1. LaSO(1 1 0) surface (Cmce, #64), 10.7 Å thick: r²SCAN+D4 CBM depth below vacuum 1.60 eV
2. LaFe₂PN(1 0 0) surface (Cmcm, #63), 7.5 Å thick: r²SCAN+rVV10 theoretical bandgap energy 0.00 eV
3. Sr₂NiCu, (10-10) thin film, thickness: approx. 7 Å, indexing: ordered cell, substitution: Co for outermost Cu: DFT (PBEsol) work function 2.92 eV
4. RbMgMnCl6 (C2), (100) surface, 6.5 Å film: hybrid DFT (HSE06) highest spin moment of any atom 3.774 μB
5. Pd₈CuGe₂(0 0 1) surface (Immm, #71), 5.7 Å thick: PET-OMat-S (machine-learned potential) surface energy σ 1.30 J m-2
6. cobalt phosphosulphide(0 1 0) surface (P2₁/c, #14), 5.3 Å thick: DFT (r2SCAN) theoretical minimum direct band gap 0.480 eV
7. URuSn (P31m, #157), neutral missing Ru atom (next to 6 Sn and 3 U), vs. pure elements, 27 atoms/cell: DFT (PBEsol) energy of formation 0.99 eV
8. NiIn6Bi2 (P-62m), (10-10) surface, 6.9 Å film: DFT (r2SCAN) nearest-neighbor distance averaged over all atoms 2.837 Å, geometric slab thickness excluding atomic radii 4.648 Å, shortest interatomic distance d_min 2.724 Å
9. Sr₂Sc₂O₅(0 1 0) surface (C2/m, #12), 6.2 Å thick: DFT (r2SCAN) E_vac − E_VBM 4.29 eV
10. Si₆Ge₅Sn (P-4m2, #115): SG4 theoretical occupied-unoccupied gap 0.000 eV
11. RhPd₄ (R-3m, #166), neutral N at an interstitial site, 35-atom supercell, Pd-rich conditions: hybrid DFT (HSE06) (remark: doubtful: it includes the strain energy of another functional's geometry) energy of formation 1.12 eV
12. WIr₈(0 0 1) surface (I4/mmm, #139), 5.8 Å thick: DFT (PBEsol) D(E) averaged from about 0.2 eV below to about 0.2 eV above EF 1.261 states/eV per atom